Simulation summary

Ru-covered RuAl(100) surface with Al termination (atomic Ru adlayer), 1.07 nm² surface supercell; rev-vdW-DF2 (remark: lies above a mixture of thinner and denser layers in rev-vdW-DF2); work function at a coverage of 9.3 per nm² 4.42 eV; average net Bader charge on each adsorbate at 9.3 nm^-2 -0.76 e; work function at a coverage of 14.9 per nm² 5.07 eV; average net Bader charge on each adsorbate at 14.9 nm^-2 -0.66 e; work function at a coverage of 18.6 per nm² 5.06 eV; average net Bader charge on each adsorbate at 18.6 nm^-2 -0.49 e
detachment of the C(CHCH$_{3}$)CHCHCHCHCH ring from Ru(cyclo[C(CHCH$_{3}$)CHCHCHCHCH])(CH$_{2}$CHCHCH$_{2}$)* on Ru(10$\bar{1}$1), with the ring and Ru(CH$_{2}$CHCHCH$_{2}$) both remaining adsorbed; optB88-vdW//rev-vdW-DF2 (remark: the same calculation in rev-vdW-DF2 missed its lab check; a bond is so stretched that an adsorbate may be little more than its pieces; no saddle, and the path may rise further); forward barrier on the proposed reaction coordinate, measured from the adsorbed reactant 0.16 eV
InGaZnO$_{4}$ in the amorphous state, O atom (bonded to 3 In and 1 Ga at 2.04 to 2.38 Å), defect-free quenched configuration #5; HSE06 on r2SCAN geometries (remark: such values missed their lab check; a learned potential made the glass); ¹⁷O quadrupolar coupling constant C_Q -1.23 MHz
gaseous HOSO3; ωB97M-V//ωB97X-D3(BJ) (remark: not checked against measurements); adiabatic IE 11.80 eV
Cd in hcp Ti at the symmetric tilt grain boundary with boundary plane (10$\bar{1}$2) and rotation axis [1$\bar{2}$10], A = 0.81 nm² per solute; RPBE (remark: the same calculation in r2SCAN missed its lab check); lowest segregation energy, referenced to a substitutional site in bulk Ti (negative values favour segregation) -0.13 eV
Mo(OH)⁻ + F dissociation channel of electron attachment to an isolated MoF(OH) molecule; ωB97M-V//ωB97X-D3(BJ) (remark: not checked against measurements); thermodynamic threshold (T = 0 K) 4.67 eV
amorphous indium gallium zinc oxide with an atomic ratio of In:Ga:Zn = 1:1:4, O atom (bonded to 1 Ga and 3 Zn; 2.84 Å from the defect) at an O vacancy (charge 0; the missing O was bonded to 1 In and 3 Zn; nearest metals Zn at 1.5 Å, Zn at 1.7 Å, Zn at 1.8 Å, In at 2.3 Å and Zn at 3.3 Å); HSE06 on r2SCAN geometries (remark: such values missed their lab check; a learned potential made the glass); ¹⁷O quadrupolar coupling constant C_Q -2.85 MHz
bare (010) surface of NiSi (space group Pnma, b < a and b < c), C atom (bonded to H and 2 C, and to Ni of the surface; one of 2 alike) of intact adsorbed MgCp2, adsorption density 0.89 nm⁻²; RPBE ΔSCF on r2SCAN+rVV10 geometries (remark: its lab check passed, but had no case like this; the thin slab distorts; the surface is metastable, as it has a lower form; partly dissociated, with a bond stretched by over 18%; at best metastable, as a reacted form is lower); Fermi-referenced C 1s XPS binding energy calibrated to a single measured peak 284.20 eV
O vacancy in amorphous In–Ga–O with a cation ratio In:Ga of 3:1, independent structural model 5 with 180 atoms; HSE06 + transition-state theory with r2SCAN prefactors (remark: a learned potential made the glass; not checked against measurements; corrected for the glass's own relaxation); E$_{a}$(D) of the defect (q = +2, 100–400 °C) 1.55 eV; log10 D$_{0}$ (cm²/s), q = +2, 100–400 °C -0.9
gas-phase ion-pair formation e⁻ + BBr3(thf) → BBr3⁻ + THF⁺ + e⁻, thf: tetrahydrofuran; ωB97M-V//ωB97X-D3(BJ) (remark: not checked against measurements); thermodynamic threshold (T = 0 K) 9.31 eV
180° domain wall on the (11$\bar{2}$0) plane in wurtzite Al$_{0.917}$B$_{0.083}$N, armchair polarity-inversion boundary, single sample of random alloy occupancy over 240 sites; HSE06 on r2SCAN+rVV10 geometries (remark: not checked against measurements); DW energy 300 mJ/m²; average Peierls-type barrier for one-step motion of a flat domain wall 270 mJ/m²
W segregated to the coincidence interface between Ru(0001) and N-terminated wurtzite AlN(000$\bar{1}$), solute replacing Ru, d = 1.0 Å from the interface plane, solute density 1/0.76 nm⁻², coincidence cell 4:3, twist 30°, ε(AlN) = 0.5%, 0.5%; r²SCAN (remark: not checked against measurements; an idealized interface, with no sites tried inside the AlN); dopant or impurity segregation energy, bulk Ru substitutional site as zero (negative if trapped) -0.09 eV
CNH* → NH* + C* on Si-terminated Mo$_{5}$Si$_{3}$(110); rev-vdW-DF2; TS C···N distance (bond cleavage) 1.71 Å; magnitude of the TS imaginary frequency with the slab atoms held fixed 361 cm-1; net charge on the adsorbate at the saddle point (Bader partitioning) -1.76 e; ΔE$_{ZPE}$‡ for the forward reaction -0.04 eV
ZrO$_{2}$ + 18.8 at.% Ge (cation basis), orthorhombic Pbca, antipolar, σ = 0, single SQS configuration, Zr$_{26}$Ge$_{6}$O$_{64}$; r²SCAN (remark: not checked against measurements; the monoclinic phase is strongly distorted); relative energy with respect to the monoclinic phase 104.8 meV per formula unit
gas-phase oxidative-addition pathway from Rh(CH$_{2}$CHCH$_{2}$)(CO) + CH$_{3}$CH$_{2}$I to Rh(CH$_{2}$CHCH$_{2}$)(C$_{2}$H$_{5}$)I(CO); ωB97M-V//ωB97X-D3(BJ) (remark: this method missed its lab check on transition metals' reaction enthalpies); enthalpy of reaction at 298 K -134.4 kJ/mol; ΔG$_{r}$ at 1 bar and 100 °C -65.7 kJ/mol; ΔG$_{r}$ at 1 bar and 200 °C -46.9 kJ/mol; ΔG$_{r}$ at 1 bar and 300 °C -28.3 kJ/mol; ΔG$_{r}$ at 1 bar and 400 °C -9.8 kJ/mol
clean (111) surface of copper, tetrakis(dimethylamido)hafnium adsorbed on a full inhibitor layer of butanethiol (bound by BuSH → C4H9S* + ½ H2; 6.1 per nm²), less one molecule per cell,, 1.48 nm² surface unit cell; r2SCAN+rVV10 (remark: not checked against measurements); molecular ΔE$_{ads}$ (negative for binding) -0.70 eV
La-substituted polar orthorhombic ZrO$_{2}$ with La on 6.25% of cation sites and 1.56% of the O sites vacant to compensate it, fully relaxed, one Zr$_{30}$La$_{2}$O$_{63}$ special quasirandom structure (SQS), single-domain, x_1 along the long axis and x_3 along P, with P referenced to fluorite; r2SCAN+rVV10; frozen-ion piezoelectric constant e33 0.61 C/m²; e33, ionic part -2.29 C/m²; clamped-ion elastic constant C33 408 GPa
amorphous In-Ga-Zn oxide (In:Ga:Zn = 4:2:3), O atom (bonded to 1 In, 1 Ga and 1 Zn; 3.25 Å from the defect) at an O vacancy holding one H (charge +1; as H on metal; the missing O was bonded to 3 In and 1 Zn; nearest metals In at 2.1 Å, In at 2.3 Å, Zn at 2.3 Å, In at 2.4 Å and Zn at 3.2 Å); r²SCAN (remark: not checked against measurements; a learned potential made the glass; without the cell's charged background, about 0.2 eV higher per unit of positive charge; with the core hole its sign may differ); initial-state contribution to the O 1s binding energy shift from the average over O atoms in the defect-free film -0.31 eV; O 1s binding energy shift without final-state effects, relative to the same atom in the absence of the defect 0.05 eV
amorphous Si3N4 with 4.3 NH2 and 4.3 NH per nm², etch step (*N)2SiF2 + H2O(g) → (*N)SiF2(OH) + *NH (H2O breaking the Si-N back bond; once the site has reacted with 1 HF), at the Si that starts bonded to F at 1.59, F at 1.61, N at 1.73 and N at 1.75 Å, whose 1.73 Å bond breaks, 1.16 nm² cell; HSE06-D3(BJ)//r2SCAN+rVV10 (remark: one patch of a glass that a learned potential made; one site of one small amorphous model; the surface is metastable, as it has a lower form); calculated electronic gap of the starting thin slab model, counting surface states 4.71 eV; highest occupied level of the slab relative to the vacuum level before reaction -5.53 eV; LUMO level of the slab before the etch step (E$_{vac}$ = 0) -0.82 eV; calculated band gap of the thin slab at the transition state, including surface states 4.65 eV
removal of CO from gaseous Ni(CO)(PH$_{3}$) to leave Ni(PH$_{3}$); ωB97M-V//ωB97X-D3(BJ) (remark: not checked against measurements); 0 K bond dissociation energy 1.96 eV
monoclinic HfO2 [P21/c], Mn on Hf's site, charge 0, spin 3/2, about C1 symmetry, nucleus: O with 1 Mn at 1.86 Å and 2 Hf at 2.08 to 2.09 Å, 1.86 Å from the atom with the most spin; PBEsol on HSE06 geometries; Fermi contact hyperfine coupling a$_{iso}$ of ¹⁷O -0.30 MHz; ¹⁷O dipolar hyperfine coupling T (A∥ = a$_{iso}$ + 2T) 4.13 MHz; ¹⁷O quadrupole coupling constant -4.51 MHz; spin density integrated over the atom's Voronoi cell 0.017 electrons
N dangling bond (backed by two Si) near the interface of nitrided SiO2 on Si0.75Ge0.25(110) strained to Si, 0.3 Å into the amorphous SiO2 from interface 2, total charge +1, reaction: N-H + H in a bond of the channel → bare N + H2; HSE (remark: one path at one site in one model; a route with other bond changes is lower; not checked against measurements); E$_{a}$ (forward) 2.38 eV
zinc-blende Si$_{0.5}$Ge$_{0.5}$ [F$\bar{4}$3m], $\mathrm{Co_{i}}$ migration, an ordered alloy, path: the lowest for long-range travel, charge +1; r²SCAN (remark: not checked against measurements); migration barrier E$_{m}$ 0.71 eV
amorphous indium gallium zinc oxide with an atomic ratio of In:Ga:Zn = 3:1:1, In atom (bonded to 5 O; 3.86 Å from the defect) at an O vacancy (charge 0; the missing O was bonded to 2 In and 2 Zn; nearest metals In at 1.8 Å, Zn at 2.0 Å, Zn at 2.1 Å, In at 2.4 Å and Zn at 3.2 Å); r²SCAN (remark: such values missed their lab check, which had only other elements; a learned potential made the glass; the sign means little, as η is near 1); ¹¹⁵In NQCC (C_Q) -210 MHz; EFG asymmetry parameter η 0.95